DFT results

Crystal & Case & Theory & Remark & Result \\
\hline
glassy InGaZnO$_4$ & In atom (bonded to 5 O; 3.08 Å from the defect) at interstitial H (charge -1; as H on metal; nearest metals Zn at 1.6 Å, Ga at 1.8 Å, Ga at 2.7 Å, In at 3.1 Å and Ga at 3.3 Å) & r²SCAN & such values missed their lab check, which had only other elements; a learned potential made the glass; usually not the lowest form at this charge & ¹¹⁵In quadrupolar coupling constant C_Q -217 MHz; EFG asymmetry parameter η 0.58 \\
unsupported 8-cation-layer Hf$_{0.5}$Zr$_{0.5}$O$_2$ (110) slab cleaved from the monoclinic P21/c phase & alternating planes of hafnium and zirconium, uptake of 4 H$_2$O per 38 Å² cell on each face & r2SCAN+rVV10 & not checked against measurements; some molecules are loosely bound and turn easily; sensitive to the arrangement of H & average bond length in cation layer 1 from the surface with the higher vacuum level 2.132 Å; average bond length in cation layer 2 from the surface with the higher vacuum level 2.132 Å; average bond length in cation layer 3 from the surface with the higher vacuum level 2.135 Å; average bond length in cation layer 4 from the surface with the higher vacuum level 2.135 Å; average bond length in cation layer 5 from the surface with the higher vacuum level 2.136 Å; average bond length in cation layer 6 from the surface with the higher vacuum level 2.135 Å \\
a 4-atom Al cluster on bare ZrN(100) & unreacted with the surface & r2SCAN+rVV10 & this method missed its lab check & energy of the heaped or upright form less the flat-lying form 1.05 eV \\
Cu_5 on clean β-Si$_3$N$_4$(0001) & unreacted adsorbed state & r2SCAN+rVV10 & this method missed its lab check; the surface is metastable, as it has a lower form & energy of the heaped or upright form less the flat-lying form 0.44 eV \\